Computed values

As measured, P3N5 (amorphous) has an optical gap of 5.1 eV (film, approximate value). r2SCANh predicts that a Sn dopant on a P site (site 1 of 2) in α-P3N5 [C2/c, no. 15] (1 out of 12) has a calculated widest gap near the Fermi level of 4.060 eV, a calculated gap between filled and empty levels of 0.460 eV, a net spin moment of the cell of 1 μB and a largest spin moment on one atom of 0.236 μB.